Calculated properties

At the r²SCAN level, Ni substituting for Al at the Σ5 (310)[001] symmetric tilt grain boundary in θ-CuAl2 (substituting on the most open Al site, one solute atom per 0.91 nm²) (remark: not checked against measurements; the solute relaxes over 1 Å off that site) shows a segregation energy from a substitutional site in bulk CuAl2 (negative if bound) of -0.61 eV.

According to RPBE, Ta_Cu at the Al-terminated θ-CuAl₂(001)/O-terminated α-quartz SiO₂(0001) coincidence interface (areal solute density 1/1.08 nm⁻², commensurate 3:5 surface cells, θ = 15°, ε(SiO₂) = 3.5%, -0.4%) (remark: not checked against measurements; an idealized interface, with no sites tried inside the SiO2; the partner has distorted) has a segregation energy from a substitutional site in bulk CuAl2 (negative if bound) (most stable site) of -0.90 eV.

At the PBEsol level, Mn_Al at the Al-terminated θ-CuAl₂(001)/TiN(001) coincidence interface (areal solute density 1/0.72 nm⁻², commensurate 1:4 surface cells, θ = 0°, ε(TiN) = 0.3%, 0.3%) (remark: not checked against measurements; an idealized interface, with no sites tried inside the TiN) shows a segregation energy from a substitutional site in bulk CuAl2 (negative if bound) (most stable site) of -0.33 eV.

At the r²SCAN+rVV10 level, Ag substituting for Al at the coincidence interface of Al-terminated θ-CuAl2(001) with two sheets of graphene (substituting for Al 1.4 Å from the interface plane, one solute atom per 1.08 nm², matched at 3:20 surface cells, rotated by 15°, graphene strained by 3.5% and -0.4%) (remark: not checked against measurements; an idealized interface, with no sites tried inside the graphene) shows a segregation energy from a substitutional site in bulk CuAl2 (negative if bound) of -0.26 eV.

According to PBEsol, θ-CuAl₂(001)/WC-type TaN(0001) coincidence interface with Al and Ta terminations respectively, Cl on an Al site (areal solute density 1/1.08 nm⁻², commensurate 3:15 surface cells, θ = 15°, ε(TaN) = 0.1%, -3.7%) (remark: not checked against measurements; an idealized interface, with no sites tried inside the TaN; the solute relaxes over 1 Å off that site) has a segregation energy from a substitutional site in bulk CuAl2 (negative if bound) (most stable site) of -1.53 eV.